Computed values

1. TaNbCrRu, (110)-oriented film, approximately 11 Å thick: HSE06 density of states N(E) averaged over approximately EF ± 0.2 eV 0.532 states/eV per atom